Simulation summary

* InBaP [Pnma]: PBEsol bulk modulus B_0 43 GPa
* AgMnZrS4 [Imma]: MACE-MPA-0 (machine-learned potential) (remark: not the ground state) bulk modulus B_0 68 GPa
* AlYO₃ [Pmc2₁]: PBEsol bulk modulus B_0 139 GPa; vs experiment: AlYO3 (GdFeO3-type perovskite, Pnma): bulk modulus 192 GPa (isothermal, from high-pressure compression)
* CuNiCo₄ [P3m1]: MACE-MPA-0 (machine-learned potential) bulk modulus B_0 188 GPa
* SrGeOSe2 [P212121]: SevenNet-l3i5+D3(BJ) (machine-learned potential) bulk modulus B_0 22 GPa
* Ba4Mg4Pb3Ge [I4mm]: PET-OMAD-S (machine-learned potential) bulk modulus B_0 28 GPa
* Ag₃CuV₆ [Amm2]: PET-OMat-S (machine-learned potential) bulk modulus B_0 132 GPa
* ReMoS₄ [Pm]: PET-OMat-S+D3(BJ) (machine-learned potential) bulk modulus B_0 49 GPa
* CaO2 [Immm]: MACE-MPA-0 (machine-learned potential) bulk modulus B_0 95 GPa
* Co₈Rh₅Ir₃ [P3m1]: PBEsol bulk modulus B_0 273 GPa
* MnLiTlRbH₆ [P3m1]: r2SCAN bulk modulus B_0 20 GPa
* NbTaP₂ [C2]: PET-OMAD-S (machine-learned potential) bulk modulus B_0 189 GPa
* Mg₃Sr₂BaO₆ [C2]: HSE06 bulk modulus B_0 90 GPa
* Na2PtSe2 [Cmc21]: r2SCAN bulk modulus B_0 38 GPa
* LiH3Si2O6 [Fdd2]: PBEsol bulk modulus B_0 36 GPa
* PbGa₂Br₆ [R3]: rev-vdW-DF2 bulk modulus B_0 10 GPa